Simulation summary

HSE06 on r2SCAN geometries gives a Ga atom (neighbours O at 1.84, 1.87 and 1.87 Å; H at 1.56 Å; nearest metal Zn at 3.14 Å; 1.56 Å from the defect) at an O vacancy holding one H (charge -1; as H on metal; the missing O was bonded to 1 In and 2 Ga; nearest metals Ga at 1.6 Å, In at 2.3 Å, Ga at 2.6 Å, Zn at 3.5 Å and Ga at 3.5 Å) in underdense amorphous InGaZnO$_{4}$ of density 5.53 g/cm³ (remark: such values missed their lab check; a learned potential made the glass; metals trap two of the electrons, and in HSE06 such forms are almost never as stable as charge +1; includes a lasting rearrangement of the glass) a quadrupole interaction constant C_Q of the ⁷¹Ga nucleus of -20.8 MHz and an EFG tensor asymmetry of 0.65.